DFT results

RbKPdBr4 in Pmmm, at 1.5 GPa | PET-MAD-S 1.6 (machine-learned potential) | volume 32 Å³/atom
Au3 Se4 Ta1 in P-43m | PET-OMAD-S (machine-learned potential) | formation energy -0.3 eV/atom
Br5 Cl1 Cs2 Pu1 in Cm | PET-OMat-S (machine-learned potential) | bulk modulus 7 GPa
Cd1 O6 Se1 Sn1 in P312 | LAK | volume 12 Å³/atom